crystal & symmetry & case & theory & Zn-O bond length (most elongated bond of this type) under a tensile strain of 12.5% [Å] & Zn-O bond length (most elongated bond of this type) under a tensile strain of 15% [Å] & Zn-O bond length (most elongated bond of this type) under a tensile strain of 17.5% [Å] & Zn-O bond length (most elongated bond of this type) under a tensile strain of 19% [Å] & Zn-O bond length (most elongated bond of this type) under a tensile strain of 19.6% [Å] & Zn-O bond length (most elongated bond of this type) under a tensile strain of 20% [Å] \\
\hline
ZnO & P6$_3$mc, No. 186 & WZ, [2-1-13] tension, other σ$_{ij}$ = 0 & r2SCAN & 2.020 & 2.036 & 2.056 & 2.066 & 2.071 & 2.075 \\